Simulation summary

Task: estimate the r2SCAN+rVV10 result for K2NaTlP2 [Ibam].
Answer: mean electron mass 0.97 electron masses

Q: What does r2SCAN+U give for Na2ScMoO4 [P2/m, #10]?
A: The mean electron mass is 3.50 electron masses.

Q: What does DFT (r2SCAN) give for K3Sc(PO4)2 [P-3, #147]?
A: The mean electron mass is 3.10 electron masses.

Q: What does DFT (r2SCAN) give for Sr2InVO6 [Fm-3m, #225]?
A: The mean electron mass is 2.70 electron masses.

Q: What does r2SCAN+rVV10 give for LiAgAl2Te4 [I-4]?
A: The mean electron mass is 0.30 electron masses.

Task: estimate the r2SCAN+rVV10 result for Ba6RhP2Br3 [C2/m, #12].
Answer: mean electron mass 1.80 electron masses

Q: What does r2SCAN+U give for Fr4CdNi3F12 [R-3m, #166]?
A: The mean electron mass is 0.96 electron masses.

Q: What does r2SCAN+rVV10 give for Cs5Au2OI [Immm, #71]?
A: The mean electron mass is 1.10 electron masses.

Q: What does DFT (r2SCAN) give for cubic MgO2?
A: The mean electron mass is 2.80 electron masses.

Q: What does r2SCAN+rVV10 give for Cs2AuBr [P4/mmm, #123]?
A: The mean electron mass is 0.41 electron masses.

Task: estimate the r2SCAN+rVV10 result for EuAg2SiSe4 [I222, #23].
Answer: mean electron mass 0.23 electron masses

Task: estimate the DFT (r2SCAN) result for Cd2OS [Cmc21].
Answer: mean electron mass 0.13 electron masses